First-principles data

With r2SCAN (VASP), we obtain for C_Ge at the ISF on the (111) plane in cubic germanium in Fd3̄m (in the q = 0 charge state) (remark: not checked against measurements) a ΔE_seg (site adjacent to the fault plane, nearest position, negative = segregation favored) of 0.039 eV, a ΔE_seg (most favorable site near the fault, negative = segregation favored) of -0.007 eV and a Δγ per 1% of sites (dilute random solution estimate) of -0.7 mJ/m².